DFT results

| formula | symmetry | system | functional | remark | result |
|---|---|---|---|---|---|
| amorphous InGaZnO4 (cooled at 270 K/ps) | - | O atom (bonded to 1 In, 1 Ga and 1 Zn at 1.83 to 2.04 Å), defect-free, quenched sample 3 | HSE06 on r²SCAN geometries | such values missed their lab check; a learned potential made the glass | quadrupole coupling C_Q of ¹⁷O 6.25 MHz |
| (NH$_2$ + H)/Si(100)-(2×1) (one pair per dimer, all NH$_2$ on one side of the row) | - | Mg atom (bonded to 7 C, and to 2 N of the surface) of intact adsorbed MgCp2, at a coverage of 0.85/nm² | HSE06 ΔSCF on r²SCAN+rVV10 geometries | not checked against measurements; partly dissociated, with a bond stretched by over 18% | core-level Mg 2p3/2 binding-energy shift (relative to Mg bonded to 10 C in gaseous MgCp2) -2.21 eV |
| bare monoclinic HfO2(-111) | - | one impact of a neutral 5 eV O atom, incident along the normal, on a line that passes 0.80 Å from O 1.2 Å below the top and 1.59 Å from Hf 1.2 Å below the top, slab at 0 K, depths below the host's highest atom, negative above it | r²SCAN molecular dynamics | the total energy wasn't well conserved; one trajectory, not a mean | gain in potential energy (at 46.1 fs) 1.24 eV; gain in potential energy (at 70.5 fs) 1.69 eV; gain in potential energy (at 94.2 fs) 2.24 eV; gain in potential energy (at 133 fs) 1.53 eV; gain in potential energy (at 201.3 fs) 1.68 eV; gain in potential energy (at 237 fs) 0.36 eV |
| bare ruthenium(0001) | - | reaction Ti(NMe2)4 → C8H23N4Ti* + H* (by C-H scission; Ti(NMe2)4 = tetrakis(dimethylamido)titanium) at a full inhibitor layer of acetylacetone (enol) (bound by Hacac → C5H7O2* + ½ H2; 2.5 per nm²), less one molecule per cell,, slab cell with a surface area of 1.57 nm² | r²SCAN+rVV10 | - | reacting C-H distance at the transition state 1.70 Å; reacting H-Ru distance at the transition state 1.75 Å; reacting C-Ru distance at the transition state 2.57 Å |
| amorphous In-Ga-Zn oxide (In:Ga:Zn = 2:1:1) | - | O atom (bonded to 2 In and 2 Zn; 2.76 Å from the defect) at interstitial H (charge -1; as a hydroxyl; nearest metals In at 2.6 Å, Zn at 2.6 Å, In at 2.6 Å, In at 2.6 Å and Zn at 2.7 Å) | HSE06 on r²SCAN geometries | such values missed their lab check; a learned potential made the glass; it may ionize in a larger cell; metals trap two of the electrons, and in HSE06 such forms are almost never as stable as charge +1; the sign means little, as η is near 1 | quadrupole coupling C_Q of ¹⁷O -2.04 MHz |
| amorphous SiO2 with 4.1 OH per nm² | - | full inhibitor layer of phenylphosphonic acid (bound by PhPO3H2 + OH* → PC6H6O3* + H2O), 1.45 nm² cell, 3.4 molecules per nm² | ωB97M-V//r²SCAN+rVV10 | r2SCAN+rVV10 missed its lab check on layers' densities and losses; one patch of a glass that a learned potential made; the slab has a lower form | mean reaction energy per molecule -0.86 eV; reaction energy of putting back the most weakly held molecule -0.67 eV |
| the reaction cyclo[CH(CH2CH3)CH2CH2CH2CH2CH2]* → cyclo[C(CH2CH3)CH2CH2CH2CH2CH2]* + H* on Mo(321) | - | - | optB88-vdW//rev-vdW-DF2 | the same calculation in rev-vdW-DF2 missed its lab check | activation barrier from the adsorbed reactant 0.87 eV; energy of the transition state relative to the gas-phase reactant -0.15 eV |
| O interstitial in amorphous In-Zn-O (In:Zn = 1:3) | - | at a site where it rests at charge 0 as a peroxide ion, with O bonded to Zn at 2.08 Å, In at 2.27 Å, and O bonded to Zn at 2.02 Å, Zn at 2.02 Å, Zn at 2.05 Å | HISS | a learned potential made the glass; not checked against measurements, and a related check on crystals missed; a single hole may be bound too weakly; one site in one model; includes a lasting rearrangement of the glass | transition level below conduction band (0/-1) 0.26 eV; transition level below conduction band (-1/-2) 1.70 eV; transition level above valence band (0/-1) 2.55 eV; transition level above valence band (-1/-2) 1.11 eV |
| freestanding corundum-type Ga$_2$O$_3$ (α phase, R$\bar{3}$c) nanosheet with (01$\bar{1}$2) faces and a thickness of 8 cation layers | - | planes indexed using lattice constants 5.0, 5.0, 13.4 Å, after adsorption of 3 H$_2$O on each face of the 27 Å² cell | r²SCAN+rVV10 | not checked against measurements | energy relative to the bulk β (C2/m) phase and free H2O at 0 K -134.6 meV per cation; energy of the crystal that it was cut from relative to the bulk β (C2/m) phase -1.3 meV per cation |
| freestanding (011)-oriented Hf$_{0.5}$Zr$_{0.5}$O$_2$ thin film 8 cation layers thick, cut from the ferroelectric orthorhombic Pca2_1 phase | - | polar axis c, Hf and Zr in alternate planes, with 1 × (O replaced by N on the positive face and H⁺ added on the negative face) per 37 Å² cell | r²SCAN+rVV10 | not checked against measurements | mean bond length in cation layer 1 (counted from the polarization's positive face) 2.082 Å; mean bond length in cation layer 2 (counted from the polarization's positive face) 2.158 Å; mean bond length in cation layer 3 (counted from the polarization's positive face) 2.147 Å; mean bond length in cation layer 4 (counted from the polarization's positive face) 2.138 Å; mean bond length in cation layer 5 (counted from the polarization's positive face) 2.139 Å; mean bond length in cation layer 6 (counted from the polarization's positive face) 2.137 Å |
| amorphous Si3N4 with 4.3 NH2 and 4.3 NH per nm² | - | O atom (in C9H10O2Ru; bonded to C) of reacted RuCpEt(CO)2 (inserted into a surface Si-N bond), coverage 0.86 per nm² | r²SCAN ΔSCF on r²SCAN+rVV10 geometries | its lab check passed, but had no case like this; one small patch, and a learned potential made the glass; the surface is metastable, as it has a lower form; other products may be lower | core-level O 1s binding energy (from the vacuum level of the adsorbate-free surface, calibrated to one measured line) 536.28 eV |
| wurtzite gallium(III) nitride | - | potassium incorporated on the gallium sublattice (K$_{\mathrm{Ga}}$), total spin moment of 0 μB in the +2 charge state and 1 μB in the +1 charge state | HISS | the spin is unsure; may be a broken-symmetry spin state | mass-weighted displacement ΔQ between the charge states (+2/+1) 2.31 amu^½ Å; largest displacement of an atom between the charge states (+2/+1) 0.18 Å |
| WSi$_2$ (tungsten disilicide) | I4/mmm | randomly placed C atoms on Si sites, Si-site fraction 18%, overall site fraction 12.2/100 | PBEsol | the lattice partly rebuilt itself on relaxing; a cell changed shape, which a film might not allow; some light atoms bonded to each other | density of states at the Fermi level 0.30 states/(eV atom) |
| gaseous Si(NHMe) | - | name: (methylamido)silicon | ωB97M-V//ωB97X-D3(BJ) | not checked against measurements; a ground state's spin is unsure; the ion is at best metastable | adiabatic electron affinity -0.04 eV; anion vertical detachment energy 0.21 eV |
| rutile stannic oxide | - | nitrogen–vacancy pair moving on the oxygen sublattice, path: the lowest for long-range travel along one line, charge +1 | r2SCAN | a rival form or path lies close; not checked against measurements | migration volume (positive if pressure raises the barrier) -1.5 Å³; slope of the migration barrier with tensile biaxial strain in the (001) plane 65 meV/%; slope of the migration barrier with tensile strain under uniaxial stress along [100] (minimum over orientations) -48 meV/%; slope of the migration barrier with tensile strain under uniaxial stress along [100] (maximum over orientations) 74 meV/% |
| gaseous (cyclopentadienyl)trimethoxotitanium (TiCp(OMe)3) | - | O atom (bonded to C and Ti; one of 3 alike), single molecule in vacuum | r²SCAN on r²SCAN+rVV10 geometries | - | Bader charge of O (ground state) -1.16 e; Bader charge of O (with the core hole, counting its charge) -0.69 e; range of the initial-state O 1s shifts over the like atoms (highest less lowest) 0.21 eV |
| pristine α-Al$_2$O$_3$(0001) | - | ordered monolayer of the thiol C12H23F3S (R-SH → RS* + H*, R = 12,12,12-trifluorododecyl, H* on a surface anion) | r²SCAN+rVV10 on rev-vdW-DF2 geometries | this kind of calculation missed its lab check; at one density or more, includes a rearrangement of the surface; at one density or more, a surface atom has sunk, which raises the work function, and another form may be as low | packing density with the lowest energy per molecule (out of 2.56, 3.41 and 3.83) 3.41 molecules/nm² |